rhombohedral YInP2(11-20) surface (space group R-3m), 8.0 Å film; PET-OMat-S (machine-learned potential); surface energy γ: 0.76 J/m^2
GeSi7 (space group R3), neutral Si-on-Ge antisite, 32-atom cell; PBEsol; density of states within about 0.4 eV of the Fermi energy: 0.134 states/eV per atom
tetragonal SnF4 (tin(IV) fluoride) (space group I4/mmm), 2D form, 1 layer; r²SCAN+D3(BJ); ionization potential (IP): 11.21 eV
orthorhombic TaNb2C3(001) surface (space group Immm), 4.8 Å film; vdW-DF-cx (remark: doubtful: it includes the strain energy of another functional's geometry); surface energy γ: 3.64 J/m^2
trigonal GaAlPSb (space group P3m1); PET-MAD-S 1.6+D3(BJ) (machine-learned potential); V/N: 24.1 Å³ per atom
SrRuO3 (space group I4/mcm); HSE06; largest local spin magnetic moment μ_spin: 1.136 Bohr magnetons; vs measured: SrRuO3 (perovskite, Pnma): ordered moment = 1.4 μB (for Ru, neutron diffraction)
CsCrCl3 (space group C2/m), (100) surface, 6.2 Å film; r²SCAN (remark: not the ground state); E_vac − E_CBM: 2.69 eV
monoclinic BiSb3Se2Te4 (space group Cm), 2D form, 1 layer; r²SCAN+D3(BJ); ionization potential (IP): 5.14 eV